Calculated properties

A (110)-oriented surface of Ti2NbC2N [I4mm, no. 107] (slab thickness = 13.0 Å) was studied in DFT-HSE06 (remark: doubtful: it includes the strain energy of another functional's geometry), where its surface formation energy equals 1.5 J/m2.